* α-Al2O3 in R-3c, No. 167, oxygen-site nitrogen, charge state 0, C2 symmetry: DFT (r2SCAN) mean separation of the defect's nitrogen atom from 2 neighbouring aluminum atoms 1.889 Å, total spin moment m_spin 1 μ_B